crystal, space group, system, theory, remark, formation energy [eV per atom]
HfWSiGe, P21/m, -, PET-OMat-S (machine-learned potential), doubtful: it relaxed to a cell whose proportions differ from the given one's by over 8%, -0.22
LaCoPtSi2, P4/nmm, "spin-polarized, FM", DFT-LDA, -, -0.96
Ba6Bi3S2, I4/mmm, -, MACE-MPA-0 (machine-learned potential), -, -1.24
SrCaO4, C2/m, -, DFT (PBEsol), -, -2.03